Simulation summary

hydroxylated monoclinic HfO2(-111), with 2.3 terminal OH, 2.3 bridging OH and 2.3 H2O per nm², reaction O-H* + Zr(NMe2)4 → O-Zr(NMe2)3* + HNMe2 (first ligand exchange), 1.31 nm² cell / HSE06-D3(BJ)//r2SCAN+rVV10 (remark: r2SCAN+rVV10 missed its lab check on barriers; a barrierless path may exist; includes a rearrangement after desorption; other bonds change too) / effective energy barrier including the desorption step (largest climb from any state to any later state): 0.03 eV
alpha-quartz SiO2 (P3221), B on Si's site next to Sn on Si's site, in its lowest form at each charge / DD-r2SCAN (remark: not checked against measurements) / P_min (q = -1, EF at VBM), lowest principal value of the elastic dipole tensor Pij (P > 0 for expansion): -4.8 eV / intermediate principal value of the elastic dipole tensor (positive = expansive) for charge state -1, Fermi level at the VBM: -0.9 eV / maximum eigenvalue of the elastic dipole tensor Pij for q = -1 and EF = E_VBM (positive = expansive): 4.6 eV